According to optB88-vdW//rev-vdW-DF2, H2 adsorbed on Ru(0001) precovered with 1.9 hfac per nm² (1.59 nm² cell, hfac: hexafluoroacetylacetonate) (remark: the same calculation in rev-vdW-DF2 missed its lab check on clean surfaces) has an E_ads (negative if bound) of -0.51 eV.